- MnZn<sub>3</sub> in #123, (001) in-plane biaxial strain of +1.6%, no out-of-plane cell relaxation: PET-OMat-S (machine-learned potential) (remark: doubtful) strain energy 5.274 meV/atom, direction-averaged in-plane stress σ<sub>ip</sub> (positive for tension) 2.745 GPa